Simulation summary

Formula, System, Method, Remark, Result
aqueous oxidation of the Si-H bond of Si(SiH3)(PH2)(OH)-H (a cluster model of silicon with phosphorus) by peracetic acid, "3 further explicit waters, etchant at 1 mol/L, multistep oxidation", r2SCAN-D4/SMD//B3LYP-D4, "this method missed its lab check; in ωB97M-V/SMD it lies below a neighboring minimum, so is no barrier from that side", "Gibbs energy of activation for TS1 measured from the separated reactants (Si-O formation and H transfer, 25 °C) 55.0 kJ/mol"
HF2⁻-induced splitting of WO2(OH)-OWO2OH (WO3 model cluster) at its W–O bond under aqueous conditions, "1 further explicit water, etchant at 1 mol/L, a path on which the metal first binds the new group", ωB97M-V/SMD//B3LYP-D4, "this method missed its lab check; the vibrations don't confirm a saddle; includes the metal's uptake of water; the metal may hold too few waters; with so few waters the separated reactants lie too high, so the etchant seems too reactive; forms with a further bridge, which can be much lower, were left out", "Gibbs energy of activation for TS1 measured from the separated reactants (W-F formation and H transfer, 25 °C) -7.6 kJ/mol"
HF2⁻-induced splitting of GeH(SiH3)2-OH (SiGe model cluster) at its Ge–O bond under aqueous conditions, "3 further explicit waters, etchant at 1 mol/L, associative path", PBE0-D3(BJ)/SMD//B3LYP-D4, "this method missed its lab check; no saddle was found, so a constrained structure stands in for it", "first transition-state free energy referenced to the reactants at infinite separation (germanium–fluorine bond formation, 25 °C) 49.6 kJ/mol; relative Gibbs energy of TS3 (Ge-O scission, 25 °C, separated reactants = 0) 33.6 kJ/mol"
"the aqueous cleavage of the Si-C bond of SiF3-CF3 (a cluster model of a low-k film, as made or after a plasma) by HF2⁻", "3 further explicit waters, etchant at 1 mol/L, associative path", ωB97M-V/C-PCM//B3LYP-D4, "this method missed its lab check; no saddle was found, so a constrained structure stands in for it", "first transition-state free energy referenced to the reactants at infinite separation (silicon–fluorine bond formation, 25 °C) 33.5 kJ/mol"
"reaction in which HBr cleaves the Ti–N bond of Ti(OH)3-NHTi(OH)3, a model fragment of an oxidised titanium nitride surface, in an aqueous medium", "3 further explicit waters, etchant at 1 mol/L, its parts already together, a path on which the metal first binds the new group", r2SCAN-D4/SMD//B3LYP-D4, "this method missed its lab check; includes the metal's uptake of water; the metal may hold too few waters; forms with a further bridge, which can be much lower, were left out", "first transition-state free energy referenced to the reactants at infinite separation (titanium–bromine bond formation, 25 °C) -42.3 kJ/mol; Gibbs free energy change from the separated reactants to the bond-intact intermediate bearing a new non-water ligand on the metal center at 25 °C -48.1 kJ/mol; Gibbs energy ΔG of the post-reactive complex relative to the reactants at infinite separation (25 °C) -103.5 kJ/mol"
the aqueous oxidation of the Ga-Sb bond of Ga(OH)2(H2O)-SbH2 (a cluster model of GaSb) by H2O2, "3 further explicit waters, etchant at 1 mol/L, multistep oxidation", LC-ωPBE-D3(BJ)/SMD//B3LYP-D4, this method missed its lab check; includes the metal's uptake of water; the metal may hold too few waters, "Gibbs energy of the first transition state relative to the separated reactants (Ga-O forms, Ga-O breaks and 3 H transfers, 25 °C) 44.6 kJ/mol"
oxidation of SiHF2-SiH3 (a cluster analogue of silicon) at its Si-Si linkage by H2O2 plus HCl in aqueous media, "3 further explicit waters, etchant at 1 mol/L, its parts already together, multistep oxidation", r2SCAN-D4/SMD//B3LYP-D4, "this method missed its lab check; in ωB97M-V/SMD it lies below a neighboring minimum, so is no barrier from that side", "Gibbs energy of activation for TS1 measured from the separated reactants (Si-O formation and H transfer, 25 °C) 31.6 kJ/mol"
the aqueous cleavage of the Si-O bond of Si(OH)F2-OH by water, "3 further explicit waters, in pure water, associative path", ωB97M-V/SMD//B3LYP-D4, this method missed its lab check; the vibrations don't confirm a saddle, "first transition-state free energy referenced to the reactants at infinite separation (silicon–oxygen bond formation, 25 °C) 25.2 kJ/mol; Gibbs free energy of the fourth transition state (Si-O bond cleavage) relative to the separated reactants at 25 °C 24.6 kJ/mol"
F⁻-induced rupture of the Si–Si bond in the model silicon cluster Si(SiH3)3-SiH3 in water with NH4⁺ present, "3 further explicit waters, etchant at 1 mol/L, its parts already together, direct path with no adduct", ωB97M-V/C-PCM//B3LYP-D4, "this method missed its lab check; no saddle was found, so a constrained structure stands in for it", "free energy ΔG at 25 °C of the first activated complex, in which Si-F forms as Si-Si breaks, taking the separated reactants as zero 135.1 kJ/mol"
aqueous In-P scission with HF as the etching species (InCl2(H2O)-PH2 cluster for InP), "3 further explicit waters, etchant at 1 mol/L, a path on which the metal first binds the new group", ωB97M-V/SMD//B3LYP-D4, this method missed its lab check; includes the metal's uptake of water; the metal may hold too few waters, "free energy of TS1 (H transfer) relative to isolated reactants at 25 °C 61.0 kJ/mol; relative free energy of intermediate 1 from the separated reactants, bond intact and no new group except water on the metal, 25 °C 8.3 kJ/mol"
the aqueous cleavage of the Si-N bond of SiF3-NHBH2 (a cluster model of SiBN) by water, "3 further explicit waters, in pure water, associative path", ωB97M-V/C-PCM//B3LYP-D4, "this method missed its lab check; no saddle was found, so a constrained structure stands in for it; in ωB97M-V/SMD it lies below a neighboring minimum, so is no barrier from that side", "first transition-state free energy referenced to the reactants at infinite separation (silicon–oxygen bond formation, 25 °C) 34.4 kJ/mol"
aqueous In-As scission with H2SO4 as the etching species (In(OH)2(H2O)-AsH2 cluster for InAs), "3 further explicit waters, etchant at 1 mol/L, its parts already together, a path on which the metal first binds the new group", LC-ωPBE-D3(BJ)/SMD//B3LYP-D4, this method missed its lab check; the vibrations don't confirm a saddle; includes the metal's uptake of water; the metal may hold too few waters, "first transition-state free energy referenced to the reactants at infinite separation (indium–oxygen bond formation, 25 °C) -61.4 kJ/mol"
the aqueous cleavage of the Sn-O bond of SnF3-OSn(OH)3 (a cluster model of SnO2) by H3PO4, "3 further explicit waters, etchant at 1 mol/L, a path on which the metal first binds the new group", r2SCAN-D4/SMD//B3LYP-D4, "this method missed its lab check; no saddle was found, so a constrained structure stands in for it; includes the metal's uptake of water; the metal may hold too few waters; forms with a further bridge, which can be much lower, were left out", "first transition-state free energy referenced to the reactants at infinite separation (tin–oxygen bond formation, 25 °C) -132.7 kJ/mol; G(TS2) − G(separated reactants) for the Sn–O bond-breaking step at 25 °C -126.8 kJ/mol"
the aqueous cleavage of the Si-O bond of SiF3-OSi(OH)3 (a cluster model of SiO2) by HF2⁻, "4 further explicit waters, etchant at 1 mol/L, associative path", LC-ωPBE-D3(BJ)/SMD//B3LYP-D4, "this method missed its lab check; in ωB97M-V/SMD it lies below a neighboring minimum, so is no barrier from that side", "Gibbs energy of activation for TS1 measured from the separated reactants (Si-F formation and H transfer, 25 °C) 9.4 kJ/mol; Gibbs free energy of TS3 (H transfer) relative to the separated reactants at 25 °C -37.2 kJ/mol"
water-induced Ge–Ge bond scission in the GeH2(GeH3)-GeH3 cluster model of germanium in aqueous solution, "6 further explicit waters, in pure water, direct path with no adduct", PBE0-D3(BJ)/SMD//B3LYP-D4, "this method missed its lab check; no saddle was found, so a constrained structure stands in for it", "free energy ΔG at 25 °C of the first activated complex, in which Ge-O forms as Ge-Ge breaks, taking the separated reactants as zero 161.5 kJ/mol"
the aqueous cleavage of the Ge-Ge bond of GeH2(OH)-GeH3 (a cluster model of germanium) by F⁻ with NH4⁺, "3 further explicit waters, etchant at 1 mol/L, its parts already together, associative path", LC-ωPBE-D3(BJ)/SMD//B3LYP-D4, "this method missed its lab check; no saddle was found, so a constrained structure stands in for it", "first transition-state free energy referenced to the reactants at infinite separation (germanium–fluorine bond formation, 25 °C) 45.5 kJ/mol"
Si–H bond cleavage in the silicon cluster model SiH(SiH3)F-H by OH⁻ in aqueous solution, "3 further explicit waters, etchant at 1 mol/L, associative path", ωB97M-V/C-PCM//B3LYP-D4, "this method missed its lab check; no saddle was found, so a constrained structure stands in for it", "Gibbs energy of activation for TS1 measured from the separated reactants (Si-O formation and H transfer, 25 °C) 33.9 kJ/mol; G(TS2) − G(separated reactants) for the Si–H bond-breaking step at 25 °C 19.3 kJ/mol"
Ge–O bond cleavage in Ge(OH)2F-OSiH3 (a cluster model of SiGe oxide) by aqueous OH⁻, "3 further explicit waters, etchant at 1 mol/L, associative path", ωB97M-V/SMD//B3LYP-D4, "this method missed its lab check; no saddle was found, so a constrained structure stands in for it; in ωB97M-V/SMD it lies below a neighboring minimum, so is no barrier from that side", "first transition-state free energy referenced to the reactants at infinite separation (germanium–oxygen bond formation, 25 °C) -8.3 kJ/mol"
the aqueous cleavage of the Si-H bond of Si(GeH3)3-H (a cluster model of SiGe) by NH2O⁻, "3 further explicit waters, etchant at 1 mol/L, associative path", ωB97M-V/SMD//B3LYP-D4, this method missed its lab check; the vibrations don't confirm a saddle, "first transition-state free energy referenced to the reactants at infinite separation (silicon–oxygen bond formation, 25 °C) 32.7 kJ/mol"
the aqueous cleavage of the Si-N bond of SiH3-NHSiH3 (a cluster model of hydrogen-rich nitride or polysilazane) by H3PO4, "3 further explicit waters, etchant at 1 mol/L, associative path", ωB97M-V/C-PCM//B3LYP-D4, "this method missed its lab check; no saddle was found, so a constrained structure stands in for it", "first transition-state free energy referenced to the reactants at infinite separation (silicon–oxygen bond formation, 25 °C) 58.1 kJ/mol"
Si–O bond cleavage in Si(OSiH3)(OH)F-OSiH3 (a cluster model of SiO2) by aqueous F⁻ in the presence of NH4⁺, "3 further explicit waters, etchant at 1 mol/L, its parts already together, associative path", ωB97M-V/SMD//B3LYP-D4, "this method missed its lab check; in ωB97M-V/SMD it lies below a neighboring minimum, so is no barrier from that side", "first transition-state free energy referenced to the reactants at infinite separation (silicon–fluorine bond formation, 25 °C) 13.5 kJ/mol; relative Gibbs energy of TS2 (2 H transfers, 25 °C, separated reactants = 0) 57.1 kJ/mol"
Si-Si bond oxidation of SiH3-SiH3 (silicon cluster model) by H2O2 in aqueous solution, "4 further explicit waters, etchant at 1 mol/L, multistep oxidation", ωB97M-V/SMD//B3LYP-D4, "this method missed its lab check; in ωB97M-V/SMD it lies below a neighboring minimum, so is no barrier from that side", free energy of activation from the separated reactants to the first transition state at 25 °C (Si–O bond formation with 2 hydrogen transfers) 89.4 kJ/mol
H3O⁺-assisted cleavage of the Si–N bond of Si(NH2)F2-N(SiH3)2 (a Si3N4 model cluster) by H3PO4 in water, "3 further explicit waters, etchant at 1 mol/L, its parts already together, associative path", ωB97M-V/C-PCM//B3LYP-D4, "this method missed its lab check; no saddle was found, so a constrained structure stands in for it", "first transition-state free energy referenced to the reactants at infinite separation (silicon–oxygen bond formation, 25 °C) 13.4 kJ/mol"
the aqueous oxidation of the In-P bond of InCl2(H2O)-PH2 (a cluster model of InP) by Br2, "3 further explicit waters, etchant at 1 mol/L, multistep oxidation", r2SCAN-D4/SMD//B3LYP-D4, "this method missed its lab check; no saddle was found, so a constrained structure stands in for it; includes the metal's uptake of water; the metal may hold too few waters", "free energy of TS1 with respect to the isolated reactants, P-Br bond formation plus Br-Br rupture, 25 °C 18.7 kJ/mol"